DFT results

Formula; Space group; Case; Theory; Remark; Result
Fe-Co-Pt compound Fe4Co5Pt; Cmmm; -0.5% uniaxial strain along [001]; PBEsol; -; "N(E) within ~0.2 eV of EF 0.965 states/eV per atom; spin polarisation in the vicinity of the Fermi level -64.07 %; maximum spin magnetic moment on a single atom 2.580 μ_B; energy difference ΔE with respect to the unstrained lattice 0.225 meV per atom; uniaxial normal stress (compression negative) -1.086 GPa"
Ge3Ga2Te6; R3m; -; vdW-DF-cx; -; N(E) within ~0.4 eV of EF 0.312 states/eV per atom
antimony dioxide; P42/mnm; on the lattice of BiO2; TPSS; -; N(E) within ~0.2 eV of EF 0.347 states/eV per atom
zinc cadmium selenide (ZnCdSe2); P3m1; +3.6% biaxial strain in the (0001) plane, other dimensions held; MACE-MPA-0 (machine-learned potential); -; "energy difference ΔE with respect to the unstrained lattice 21.50 meV per atom; average in-plane normal stress (+ tensile, − compressive) 3.309 GPa"
gallium indium oxide (Ga3InO6); Cm; at 4 GPa; PBE; -; volume 11.2 A^3/atom
Ag2NiSn; Pmm2; +3% biaxial strain in the (001) plane; PBE; -; volume 17.6 A^3/atom
In4PSb3; Pmm2; -; LDA; doubtful: it includes the strain energy of another functional's geometry; formation enthalpy -0.10 eV/atom
GaMgN4ScSn; Pm; +1.2% biaxial strain in the (100) plane; PBEsol; doubtful; one-third of the trace of the high-frequency dielectric tensor 6.456